DFT results

[r2SCAN meta-GGA] MnP-type NiSi(010) / 4 atomic planes of bcc Mo(110) / MnP-type NiSi(010) junction, written from the bottom layer up, lattice-matched with 3:13:3 surface cells, strains up to 3.3%, close-packed rows misoriented by 1° at the lower interface and 1° at the upper (remark: an idealized interface; a lower structure may exist): interlayer spacing (between the Mo and the upper NiSi) = 2.16 Å, minimum Mo-Si distance between the Mo layer and the top NiSi layer = 2.47 angstrom, minimum Mo-Ni distance between the Mo layer and the top NiSi layer = 2.45 angstrom
[r2SCAN meta-GGA] stack of C11b MoSi2(110) (bottom), 11 atomic layers of N-terminated rocksalt TiN(111) (middle) and C11b MoSi2(110) (top), written from the bottom layer up, lattice-matched with 3:7:3 surface cells, strains up to 0.8%, close-packed rows misoriented by 19° at the lower interface and 19° at the upper (remark: an idealized interface): vertical distance between the facing atomic planes of TiN and the MoSi2 above it = 1.66 angstrom, shortest N–Si interatomic distance at the upper MoSi2/TiN interface = 1.82 angstrom, shortest N–Mo interatomic distance at the upper MoSi2/TiN interface = 2.11 angstrom, shortest Ti–Si interatomic distance at the upper MoSi2/TiN interface = 2.98 angstrom, shortest Ti–Mo interatomic distance at the upper MoSi2/TiN interface = 2.80 angstrom